Simulation summary

Calculations on La4CoCu2 (C2/m) with r2SCAN yield a Cu quadrupolar coupling magnitude of 27.1 MHz and a highest-frequency Cu NQR line of 14.8 MHz. Calculations on N on O's site in Sr6TiO8 (Fm-3m) (site 24e at 0.2 0 0, in the growth that favours it most) with r2SCAN with HSE06 band edges (remark: further charges may be stable) yield a formation energy in the +1 charge state with the Fermi level at the valence band maximum of 0.51 eV.